Simulation summary

Within r²SCAN+rVV10//rev-vdW-DF2, the reaction Mo(Cp)* + H* → Mo* + CpH* on Mo(110) (remark: the same calculation in rev-vdW-DF2 missed its lab check; the saddle is only one stage's, and another may be higher; the barrier may be far too high, as the path may not begin at the reactant's lowest pose; DFT didn't follow the whole path) is found to have a ΔE‡ from the separately adsorbed reactants of 0.93 eV.

Within ωB97X-D3(BJ), gaseous SnH3(NCO)⁻ (doublet, anion of: trihydrido(isocyanato)tin) is found to have a highest hydrogen atomic spin population (Hirshfeld) of 0.17 and a Hirshfeld spin population on the isocyanato ligand of 0.17.

The reaction Si-O + H2O → Si-OH + H-O of one molecule with one Si-O bond in OSG (SiCOH) with two methyl groups per three Si atoms (modeled as Si₂₇C₁₈O₄₅H₅₄) (at one 1.61 Å bond picked for a low transition state, with the attacked Si bonded to 4 O, and the leaving O to 2 Si at an angle of 133° to the bond) was studied in transition-state theory on r²SCAN+rVV10 (remark: not checked against measurements; the glass is a bond-switching model; no tunnelling or back reaction), where its log10 of the pre-exponential factor in s⁻¹ at 900 °C, including the zero-point contribution equals 12.1.

The 78 O atoms in amorphous oxide of In and Zn in the atomic ratio 1:5 (defect-free, quenched sample 2) was studied in LAK on r²SCAN geometries (remark: such values missed their lab check; a learned potential made the glass), where its absolute oxygen-17 quadrupolar coupling C_Q averaged over all oxygen atoms equals 2.22 MHz, its mean oxygen-17 quadrupolar coupling magnitude C_Q for the 73 atoms with 4 metal nearest neighbours equals 2.21 MHz and its mean oxygen-17 quadrupolar coupling magnitude C_Q for the 4 atoms with 5 metal nearest neighbours equals 1.89 MHz.

Slip by 1/3[01-1-1] on (01-12) in Al2O3 (R-3c) (between atomic planes 1.35 Å apart) was studied in r2SCAN, where its modulus of the Burgers vector for this slip equals 5.130 Å.

Within B3LYP-D4/C-PCM, the first transition state in the aqueous cleavage of the Si-O bond of Si(OH)2F-OSiH3 (a cluster model of SiO2) by acetic acid (3 further explicit waters, etchant at 1 mol/L, associative path; at this point: Si-O forms and 2 H transfers) is found to have a r(Si–O_leaving) of 1.638 Å, a magnitude of the unstable-mode frequency of 615 1/cm, an interatomic distance r(Si-O) for the developing bond of 1.947 Å and an entering group–reaction centre–leaving group angle of 88 deg.

Within r²SCAN+rVV10, the ligand transfer Cl* + H(Me2amd) → Me2amd* + HCl (Me2amd = N,N'-dimethylacetamidinate), which hands Me2amd to a top Cu atom (originally bonded to 4 Cl) on (001) CuCl₂ (1.67 nm² cell) (remark: this method missed its lab check on barriers; a higher saddle may lie on the way; a lower magnetic state may exist; a lower path may exist; a surface atom is also pulled from its site; its electronic state is in doubt; the product has a lower form; the saddle may be that of another motion) is found to have an overall activation barrier including product desorption (maximum energy increase from any state to a subsequent one) of 2.26 eV.

Within harmonic transition-state theory on rev-vdW-DF2, the surface reaction Ta(NH)Br₅(ads) → Ta(HBr)NBr₄(ads) on N-terminated ε-TaN(10-11) (remark: this method missed its lab check on barriers; only an estimate, as no saddle converged) is found to have a log₁₀ of the forward rate constant k_f (s⁻¹) at 200 °C of 3.4, a log₁₀ of the forward rate constant k_f (s⁻¹) at 300 °C of 5.4, a log₁₀ of the forward rate constant k_f (s⁻¹) at 400 °C of 6.8 and a log10 of the reverse rate constant in s⁻¹ at 300 °C of 11.9.

a free-standing (10-10) film of 2 cation layers cut from wurtzite (P63mc) AlN (bare) was studied in r²SCAN+rVV10 (remark: not checked against measurements; it may have no barrier to the lower form; only metastable), where its in-plane surface stress τ in the direction of the 3.10 Å cell vector (positive in tension) equals -3.22 N/m, its surface stress in the in-plane direction orthogonal to the 3.10 Å edge of the surface cell (positive values tensile) equals -2.08 N/m and its absolute off-diagonal component of the surface stress tensor, with one axis along the 3.10 Å cell edge equals 0.00 N/m.

the GSF configuration at 50% of the 1/6[11-2] slip vector on (111) in a chemically disordered fcc Al₀.₉₁₇Li₀.₀₈₃ alloy (without segregation) was studied in RPBE on r²SCAN geometries (remark: not checked against measurements), where its generalised stacking-fault energy (GSFE) equals 146 mJ/m².

A free-standing (110) nanofilm (thickness 0.67 nm) of metallic rhodium (#225) (5 atomic layers, with 9.8 H atoms/nm² adsorbed in an ordered layer on the top face) was studied in r2SCAN (remark: not checked against measurements; magnetic here, unlike the bulk, perhaps spuriously), where its surface binding energy per adsorbed H atom with respect to ½ H₂ (negative if favourable, not ZPE-corrected) equals -0.43 eV.

crystalline InGaZnO₄ (R3m) at a substitutional Al doping level of 1.4×10²¹/cm³ (In-site fraction 11.1%) (crystal with Ga and Zn in separate layers, periodic array of neutral dopants, at the undoped r2SCAN lattice, no spin-orbit coupling) was studied in TASK on r²SCAN geometries (remark: not checked against measurements), where its cell volume times rms matrix element of the dopant potential between conduction states separated by 0.73 Å⁻¹ and lying 1.51 eV from the band edge equals 56 eV Å³.

Within harmonic transition-state theory on r²SCAN+rVV10//rev-vdW-DF2, the reaction N(CH3)2* → CH3NCH2* + H* on Al-terminated RuAl(100) (remark: the same calculation in rev-vdW-DF2 missed its lab check on barriers) is found to have a log₁₀ of the forward rate constant k_f (s⁻¹) at 200 °C of 1.3, a log₁₀ of the forward rate constant k_f (s⁻¹) at 300 °C of 3.5, a log₁₀ of the forward rate constant k_f (s⁻¹) at 400 °C of 5.0 and a lg(k_rev/s⁻¹) at 300 °C, site-normalised, unit coverages of 8.3.

Within DD-PBE0 on HSE06 geometries, interstitial O in InGaZnO4 (P2/m) (Ga and Zn ordered in rows, charge +1, spin 1/2, about Cs symmetry) (remark: the state is in doubt) is found to have a sum of Ga atomic spin populations of 0.00 electrons, a sum of In atomic spin populations of 0.01 electrons, a sum of O atomic spin populations of 0.99 electrons and a sum of Zn atomic spin populations of 0.00 electrons.

A surface Ru atom (bonded to 9 Ru, and to Cl of the adsorbate; level with the adsorbate-free surface's top heavy atom; one of 4 alike) beside intact adsorbed MoO2Cl2 on clean Ru(0001) (coverage 0.99 per nm²) was studied in r²SCAN+rVV10 (remark: partly dissociated, with a bond stretched by over 18%; at best metastable, as a reacted form is lower), where its min. Ru-Ru bond distance equals 2.57 Å, its maximum Ru–Ru bond length equals 2.75 Å and its distance from surface Ru to the bonded Cl atom of the adsorbate equals 2.59 Å.

Within r2SCAN, N on O's site next to Si on Hf's site in monoclinic HfO2 (P21/c) (charge +3, on the O site with 3 Hf at 2.04 to 2.14 Å) (remark: such values missed their lab check) is found to have an oxygen 1s initial-state core-level shift (CLS) in binding energy with respect to the pristine crystal, for the one atom with the lower value among 2 inequivalent types 1.9 Å from the center of the defect of 2.28 eV, an initial-state O 1s core-level shift (CLS, binding-energy scale) from pristine bulk for one atom in the shell 1.9 Å from the defect center, higher in value of the shell's 2 site classes of 2.63 eV, an initial-state O 1s core-level binding energy shift relative to the pristine crystal for an atom 2.2 Å from the defect center of 0.93 eV, an initial-state O 1s core-level binding energy shift relative to the pristine crystal for an atom 2.3 Å from the defect center of 1.04 eV, an initial-state O 1s core-level binding-energy shift relative to the perfect crystal, averaged over 2 atoms 2.7 Å from the defect center of 1.07 eV and an initial-state O 1s core-level binding-energy shift relative to the perfect crystal, averaged over 2 atoms 3.1 Å from the defect center of 0.72 eV.